formula & space group & theory & total magnetic moment per atom [μB/atom] \\
\hline
CsZn4SbAs2 & #166 & r2SCAN & 0.00 \\